Crystal, System, Theory, Remark, Theoretical change in Eg with doping (host-like valence edge to host-like conduction edge) [eV]
"Tl-doped Si3Ge (P-4m2, 3.12% of Ge sites substituted, 3.8×10²⁰ cm⁻³)", "ordered alloy, periodically repeated neutral dopants, lattice constants fixed at the undoped r2SCAN values, no SOC", LAK on r2SCAN geometries, the same calculation in HSE06 missed its lab check, -0.171
2H-MoS2 (space group P63/mmc) with N replacing 2.08% of the S atoms (7.7×10²⁰ cm⁻³), "bulk layered material, ordered neutral dopants, lattice constants fixed at pristine r2SCAN+rVV10 values, SOC neglected", LAK on r2SCAN+rVV10 geometries, the same calculation in HSE06 missed its lab check, -0.107
anatase TiO2 (I41/amd) containing 9.1×10²⁰ cm⁻³ substitutional Si on Ti sites (3.12% site fraction), "neutral dopants in a periodic supercell, undoped r2SCAN lattice parameters, without SOC", TASK on r2SCAN geometries, the same calculation in HSE06 missed its lab check; other states lie between the host-like edges, 0.020
"Ti-doped α-Ga2O3 (space group R-3c), 1.56% Ti on the Ga sublattice, 6.5×10²⁰ cm⁻³", "periodic array of neutral dopants, undoped r2SCAN lattice, site symmetry 1, no SOC", r²SCAN, "the same calculation in HSE06 missed its lab check; another form is close in energy, and other methods may prefer it; dopant states pin the Fermi level, so the carrier count is an estimate", 0.060
indium-doped P6₃mc GaN with 1.39% substitution on the gallium sublattice (6.1×10²⁰ dopant atoms/cm³), "neutral dopants in a periodic supercell, undoped r2SCAN lattice parameters, without SOC", LAK on r2SCAN geometries, the same calculation in HSE06 missed its lab check, -0.023
AlAs (F-43m) with C on 3.12% of the Al sites (6.8×10²⁰ cm⁻³), "periodic array of neutral dopants, at the undoped r2SCAN lattice, no spin-orbit coupling", TASK on r2SCAN geometries, not checked against measurements, -0.061
Zn2SnO4 (P4122) with Ce on 6.25% of the Zn sites (1.5×10²¹ cm⁻³), "periodic array of neutral dopants, site beside 4 O, at the undoped r2SCAN lattice, site symmetry 2, no spin-orbit coupling", HSE06 on r2SCAN geometries, this method missed its lab check, 0.003
Zn2SnO4 (P4122) with 6.25% of the Zn sites occupied by Sb (1.5×10²¹ cm⁻³), "periodically repeated neutral dopants, site with 4 O neighbors and point symmetry 2, r2SCAN lattice constants of the pristine host, no SOC", HSE06 on r2SCAN geometries, this method missed its lab check, 0.438
InAs (F-43m) with Sn on 6.25% of the As sites (1.1×10²¹ cm⁻³), "periodic array of neutral dopants, at the undoped r2SCAN+rVV10 lattice, no spin-orbit coupling", TASK on r2SCAN geometries, the same calculation in HSE06 missed its lab check, -0.140
MgZnO2 (Pmc21) with 3.12% of the O sites occupied by Cl (1.3×10²¹ cm⁻³), "ordered alloy, periodic array of neutral dopants, site beside 2 Mg and 2 Zn, at the undoped r2SCAN lattice, site symmetry m, no spin-orbit coupling", HSE06 on r2SCAN geometries, "this method missed its lab check; another form is close in energy, and other methods may prefer it", -0.075
2H-MoSe2 (space group P63/mmc) with Sn replacing 4.17% of the Mo atoms (6.7×10²⁰ cm⁻³), "bulk layered material, ordered neutral dopants, lattice constants fixed at pristine r2SCAN+rVV10 values, SOC neglected", r2SCAN on r2SCAN+rVV10 geometries, not checked against measurements, 0.097
Cd-site-doped CdTe (F-43m) with 2.3×10²⁰ Na atoms per cm³ (1.56% of that sublattice), "non-SOC calculation, ordered array of charge-neutral dopants, undoped r2SCAN+rVV10 cell parameters", LAK on r2SCAN geometries, the same calculation in HSE06 missed its lab check, 0.013
Zn2SnO4 (P4122) with Ce on 25% of the Sn sites (3.1×10²¹ cm⁻³), "periodic array of neutral dopants, at the undoped r2SCAN lattice, no spin-orbit coupling", LAK on r2SCAN geometries, the same calculation in HSE06 missed its lab check; other states lie between the host-like edges, 0.330
AlSb (F-43m) with Mg on 3.12% of the Al sites (5.4×10²⁰ cm⁻³), "periodic array of neutral dopants, at the undoped r2SCAN+rVV10 lattice, no spin-orbit coupling", r²SCAN, the same calculation in HSE06 missed its lab check, -0.021
heavily rhenium-doped β-Ga2O3 (C2/m) with dopants occupying 4.17% of the gallium sites (1.6×10²¹ atoms/cm³), "neutral dopant in a periodic supercell, site coordinated by 6 O, undoped r2SCAN lattice parameters, Cs site symmetry, without SOC", r²SCAN, "the same calculation in HSE06 missed its lab check; dopant states pin the Fermi level, so the carrier count is an estimate", 0.132